## UNa3Cl7 (space group P1, No. 1)
r2SCAN+U results
E_form: -2.1 eV atom⁻¹